Computed values

| Crystal | System | Functional | Remark | Result |
|---|---|---|---|---|
| bare Mo(110) | reaction AlEt3 → AlEt2* + Et* (AlEt3 = triethylaluminium) at a full inhibitor layer of butanethiol (bound by BuSH → C4H9S* + ½ H2; 5.9 per nm²), less one molecule per cell,, 1.54 nm² cell | r²SCAN+rVV10 | the inhibitors move aside, over an unknown barrier | TS bond length of the reacting Al–C pair 2.92 angstrom; TS bond length of the reacting Al–Mo pair 2.78 angstrom; TS bond length of the reacting C–Mo pair 2.25 angstrom |
| bare W(110) | reaction AlMe2(OiPr) → AlC4H10O* + CH3* (AlMe2(OiPr) = isopropoxodimethylaluminium) at a full inhibitor layer of butanethiol (bound by BuSH → C4H9* + S* + ½ H2; 2.7 per nm²), less one molecule per cell,, 1.48 nm² cell | r²SCAN+rVV10 | - | TS bond length of the reacting Al–C pair 2.39 angstrom; TS bond length of the reacting Al–W pair 2.71 angstrom; TS bond length of the reacting C–W pair 3.79 angstrom |